DFT results

| Crystal | Method | Remark | Result |
|---|---|---|---|
| PdIn deposited on 4H-SiC(0001) | r2SCAN with HSE06 band edges | this method failed its lab check | n-type Schottky barrier height 1.34 eV; p-type Schottky barrier height 1.80 eV |
| film of TiAl(101) on InTaO4(−111) | r2SCAN+rVV10 with HSE06 band edges | - | n-type Schottky barrier height 1.20 eV |
| ScPd deposited on 4H-SiC(0001) | r2SCAN with HSE06 band edges | this method failed its lab check | n-type Schottky barrier height 1.22 eV; p-type Schottky barrier height 1.91 eV |
| V(110) on ZrO2(001) (tetragonal zirconia structure) | r2SCAN+rVV10 with HSE06 band edges | - | n-type Schottky barrier height 1.02 eV |
| V3Rh on InGaAs2(001) | r2SCAN with HSE06 band edges | this method failed its lab check | n-type Schottky barrier height 0.17 eV; p-type Schottky barrier height 0.35 eV |
| film of tetragonal CoSn2(101) on triclinic In4Sn3O12(01-1) | r2SCAN+rVV10 with HSE06 band edges | this method failed a lab check: a barrier's change between two metals on one substrate | n-type Schottky barrier height -0.25 eV; p-type Schottky barrier height 3.03 eV |
| film of hexagonal VP(10-10) on orthorhombic Ba2PdF6(100) | r2SCAN+rVV10 with HSE06 band edges | this method failed a lab check: a barrier's change between two metals on one substrate | n-type Schottky barrier height 1.10 eV; p-type Schottky barrier height 2.93 eV |
| a-AlSmO3/4H-SiC | r2SCAN with hybrid band edges | a learned potential made the glass; this method failed a lab check: barrier for electrons; 4f levels left out | conduction band offset (AlSmO3 relative to 4H-SiC) 0.73 eV |